Simulation summary

formula	space group	system	method	remark	highest optical phonon frequency at Γ [cm⁻¹]
In2Al4P5Sb	P3m1	-	r2SCAN meta-GGA	without LO-TO splitting	463
RbOsF6	R-3m	-	SevenNet-l3i5 (machine-learned potential)	without LO-TO splitting	643
GeH3Cl	Cmc21	at 4.5 GPa	rev-vdW-DF2	without LO-TO splitting	2179
Sn2SiGe2	R3m	at 8 GPa	DFT (PBEsol)	without LO-TO splitting	397
BaSrAg2Ga2	P-3m1	-	DFT (PBEsol)	without LO-TO splitting	156
ZnCrF6	R-3	-2.4% uniaxial strain along [0001]	MACE-MPA-0 (machine-learned potential)	without LO-TO splitting	573
BaCaIn2Al2Te8	P422	-3% biaxial strain in the (001) plane, other dimensions held	r2SCAN meta-GGA	without LO-TO splitting	326
LiAg4F5	I4/m	-	r2SCAN meta-GGA	without LO-TO splitting	374
CaSn4Se3S2	Cm	-	PET-OMat-S (machine-learned potential)	without LO-TO splitting	195
CaRh2GaSi	I4mm	at 5 GPa	r2SCAN meta-GGA	without LO-TO splitting	391
Mg7HgO8	R-3m	-	DFT (PBEsol)	without LO-TO splitting	664
alpha-TiAu	-	+2.25% shear strain between [110] and [001]	PET-OMat-S (machine-learned potential)	without LO-TO splitting	278
ScAgPdIn	I-4m2	on the lattice of ScIrPdIn	HSE06 hybrid DFT	without LO-TO splitting	254
Cd3HgS2Te2	P3m1	-1% uniaxial strain along [0001]	MACE-MPA-0 (machine-learned potential)	without LO-TO splitting	248
In3Ga4P6As	R3m	+3% biaxial strain in the (0001) plane, other dimensions held	MACE-MPA-0+D3(BJ) (machine-learned potential)	without LO-TO splitting	345
Mo2N	R-3m	-	DFT (PBEsol)	without LO-TO splitting	635